| crystal | space group | system | method | remark | mean electron effective mass [electron masses] | expt. |
|---|---|---|---|---|---|---|
| Ga$_3$N$_2$Sb | R32, #155 | - | r2SCAN meta-GGA | - | 0.53 | - |
| RbAgF6 | R-3m | - | optB88-vdW | doubtful | 2.97 | - |
| 1T-PtS$_2$ | - | under biaxial strain of +2% in the (10$\bar{1}$0) plane | GLLB-SC | doubtful | 0.33 | - |
| C3H20N4Se10 | Fmm2 | - | r²SCAN+rVV10 | - | 0.99 | - |
| La$_3$In$_3$Se$_2$S$_4$ | P1, #1 | - | SOGGA | - | 0.78 | - |
| C$_{10}$H$_{10}$Cl$_4$N$_2$Pt | C2/m, #12 | - | HISS | - | 2.30 | - |
| C$_3$H$_5$N$_9$ | P$\bar{1}$, #2 | under biaxial strain of -3% in the (001) plane | r²SCAN+D3(BJ) | - | 2.27 | - |
| InSeO3H | P-1 | on the lattice of InSeO3F | DFT (PBEsol) | - | 0.59 | - |
| NiAs-type BaO | P6$_3$/mmc, #194 | - | r²SCAN+SOC | - | 0.56 | BaO (phase not stated): electron mass 0.59 m_e (600 K, Hall mobility) |
| PbGe$_2$Br$_6$ | C2/m, #12 | - | rSCAN | - | 0.42 | - |
| H$_8$N$_2$ClF | F$\bar{4}$3m, #216 | - | WC | - | 0.43 | - |
| Li$_2$YScTe$_4$ | Imma, #74 | - | r2SCAN meta-GGA | - | 0.44 | - |
| BaSrY$_2$O$_5$ | P$\bar{1}$, #2 | P$\bar{1}$ configuration, 100% heteroatomic pairs | TM | - | 0.76 | - |
| KAu$_2$P | I$\bar{4}$2d, #122 | under biaxial strain of -1.5% in the (001) plane | MGGAC | doubtful | 0.18 | - |
| CuV$_2$O$_6$ | P$\bar{1}$, #2 | - | HSE06 hybrid DFT | doubtful | 2.34 | - |
| LuGaH4F2 | I4/mmm | - | DFT (PBEsol) | - | 0.33 | - |
| BaSrRhH$_5$ | Imm2, #44 | [100] axis strained uniaxially by +1.2% | vdW-DF-cx | - | 0.67 | - |
| Ba$_3$As$_2$P | P$\bar{6}$2m, #189 | - | rMS-RPBEl | - | 0.28 | - |
| KNaSr2Cl6 | R3 | -2.4% biaxial strain in the (10-10) plane | HSE06 hybrid DFT | - | 0.44 | - |
| Sr$_4$BaS$_5$ | I4/mmm, #139 | - | MS2 | - | 0.45 | - |
| FeSbO$_4$ | C2, #5 | - | DFT (PBEsol) | - | 3.09 | - |
| TeO2 | C2/c | - | rev-vdW-DF2 | - | 0.46 | - |
| La$_2$Zr$_2$O$_7$ | Fd$\bar{3}$m, #227 | under biaxial strain of -1% in the (001) plane | DFT (PBEsol) | - | 0.97 | - |
| AuNCO | Cmcm, #63 | at 8 GPa | GLLB-SC | - | 1.09 | - |
| ScGe$_3$O$_6$H$_3$ | R3m, #160 | at 6 GPa | GLLB-SC | - | 0.77 | - |
| Se$_2$S | P1, #1 | under biaxial strain of -2.4% in the (001) plane | rev-vdW-DF2 | - | 0.29 | - |
| KNbO3 | P4mm | +5.4% shear strain between [110] and [001] | DFT (PBEsol) | doubtful: the cells may differ in a second way, such as a distortion that only some of them made, so their differences needn't come from the stated change | 0.51 | - |
| Na$_2$LuScTe$_4$ | P2/m, #10 | - | DFT (PBEsol) | doubtful | 0.52 | - |
| tetragonal CHN | - | at 3 GPa | MGGAC | - | 1.46 | - |
| RbBaCl$_3$ | P4/mbm, #127 | - | vdW-DF-cx | - | 0.44 | - |
| POCl3 | Pmn21 | - | MVS | doubtful | 1.97 | - |
| Zr2Mo3WO16 | P1 | +1% biaxial strain in the (001) plane, other dimensions held | r2SCAN meta-GGA | - | 1.84 | - |